Computed values

| compound | symmetry | system | theory | remark | result |
|---|---|---|---|---|---|
| anatase HfO2 | I41/amd | -1% biaxial strain in the (001) plane | vdW-DF | doubtful | harmonic mean of the directional hole effective masses 1.998 mₑ |
| rhombohedral Sr$_3$VMnO$_8$ | R3m, no. 160 | (0001) plane strained biaxially by +2% | PBEsol | - | harmonic mean of the directional hole effective masses 3.499 mₑ; maximum spin magnetic moment on a single atom 1.583 μ_B; elastic strain energy 3.951 meV atom⁻¹; average of the two in-plane principal stresses (tension taken as positive) 2.471 GPa |
| monoclinic GaScN$_2$ | Cm, no. 8 | - | PBE | doubtful | harmonic mean of the directional hole effective masses 1.577 mₑ |
| RbCaBr2I | Pmma | -2.4% uniaxial strain along [001] | PBE | doubtful | harmonic mean of the directional hole effective masses 1.129 mₑ |
| tetragonal Cd$_4$ZnSe$_5$ | I-4m2, no. 119 | - | r²SCAN | - | harmonic mean of the directional hole effective masses 0.242 mₑ |
| copper tungsten sulfide | - | 2D sheet | PW91+U | - | harmonic mean of the directional hole effective masses 0.583 mₑ |
| tetragonal Sr$_2$HfPbO$_6$ | I4/m, no. 87 | - | r²SCAN | doubtful | harmonic mean of the directional hole effective masses 2.574 mₑ |
| LaYGeI$_2$ | - | 2D sheet, in-plane ε$_{xx}$ = ε$_{yy}$ = +1.5% | r²SCAN | - | harmonic mean of the directional hole effective masses 0.558 mₑ; elastic strain energy 3.670 meV atom⁻¹; average in-plane stress (tensile positive) 1.188 N/m |